Ag impurity at the hcp Ru (11-23)[1-100] symmetric tilt GB, 1.21 solute atoms per nm² / RPBE (remark: the same calculation in r2SCAN missed its lab check) / impurity segregation energy at its preferred segregation site, relative to its preferred site in bulk ruthenium (negative if bound) -1.19 eV
N diffusion along the coincidence-site-lattice interface between Ru(0001) and Ti-terminated TiN(111), matched at 16:13 surface cells, rotated by 13.9°, TiN strained by 0.3% and 0.3% / r2SCAN meta-GGA (remark: this method missed its lab check; an idealized interface) / ΔE for moving the solute from its most stable bulk Ru site to the segregation site (negative = downhill) -3.03 eV